Computed values

r²SCAN gives YScIn2N4 (R-3m) (-4.5% uniaxial strain along [11-20]) (remark: without LO-TO splitting) an ω_max(Γ) of 624 1/cm.